Calculated properties

ωB97X-D3(BJ) gives the protolytic elimination of HI from Ta(OH)2I3 + H2O to form Ta(OH)3I2 in the gas phase a relative entropy ΔS of the singlet TS in step 1 of 2 at 298 K and 1 bar (separated reactants as zero) of -161.9 J/(mol K) and a vibrational zero-point term in H(TS) − H(separated reactants) for elementary step 1 of 2 along the singlet route of 7.2 kJ/mol.

ωB97X-D3(BJ) gives the gas-phase silylation Rh(hfac)(CO)2 + SiHCl3 → Rh(SiCl3)(CO)2 + Hhfac (Hhfac: hexafluoroacetylacetone (enol), hfac: hexafluoroacetylacetonate) a relative entropy ΔS of the singlet TS in step 2 of 2 at 298 K and 1 bar (separated reactants as zero) of -162.6 J/(mol K) and a vibrational zero-point term in H(TS) − H(separated reactants) for elementary step 2 of 2 along the singlet route of -5.6 kJ/mol.

ωB97X-D3(BJ) predicts that the vapor-phase conversion of RuF5 and Al(C2H5)3 into Ru(C2H5)F4 and Al(C2H5)2F by exchange of ligands (remark: spin-contaminated) has a transition-state entropy at 298 K and 1 bar (relative to the separated reactants, quartet path) of -162.9 J/(mol K) and a zero-point contribution to the transition-state enthalpy (relative to the separated reactants, quartet path) of -1.1 kJ/mol.

ωB97X-D3(BJ) predicts that the vapor-phase conversion of Ti(CH3)2I2 and Al(CH3)3 into Ti(CH3)3I and Al(CH3)2I by exchange of ligands has a singlet-path TS entropy at 298 K and 1 bar with respect to infinitely separated reactants of -194.9 J/(mol K) and a ZPE contribution to the activation enthalpy ΔH‡ relative to separated reactants, singlet path of 8.1 kJ/mol.